Simulation summary

formula	symmetry	system	theory	remark	result	observed
Li2TaNbO6	R-3	(11-20) surface, 10.4 Å film	SevenNet-0 (machine-learned potential)	doubtful: the cells may differ in a second way, such as a distortion that only some of them made, so their differences needn't come from the stated change	surface energy 0.81 J/m^2	-
CaGeSi	R3m	(11-20) surface, 7.8 Å film	GGA-PBE	-	workfunction 3.20 eV	-
phosphorus	-	substitutional Si impurity in a sheet, 1 out of 32	LDA	-	electron affinity 5.28 eV	-
nickel monoaluminide	C2/m	-	r²SCAN	-	calculated E_gap 0.00 eV	NiAl (CsCl structure, Pm-3m): band gap = 0 eV (metallic, no gap)